Computed values

compound & symmetry & functional & theoretical E_g [eV] \\
\hline
BaV2O2F8 & P-1 & GW (G0W0 from r2SCAN) & 7.9 \\